First-principles data

According to PBE0-D3(BJ), gaseous In(SiH3)3 has a central-atom-to-ligand In-Si distance of 2.585 Å, a partial charge on the central In from IAO population analysis of 0.32 e and a q(In) of the central atom from Bader analysis of 0.46 e.